ZrAu₂Al [Fm3̄m, cubic] was studied in r2SCAN+rVV10, where its atomic volume equals 17.9 Å³/atom.
Within HSE, LaGd₂Pb₉ [P3̄m1, trigonal] is found to have an atomic volume of 29.3 Å³/atom.
Ti₄CP₂N [P3̄m1, trigonal] was studied in GGA-PBEsol (remark: without LO-TO splitting), where its highest optical phonon frequency at Γ equals 602 1/cm.
Be₂C₃ [Pnnm, orthorhombic] was studied in GGA-PBEsol, where its wavenumber of the lowest-lying optical phonon at the Brillouin zone centre (negative if imaginary) equals 257.5 1/cm, its one-third of the trace of the high-frequency dielectric tensor equals 7.527 and its n_avg (long-wavelength limit, mean over directions) equals 2.744.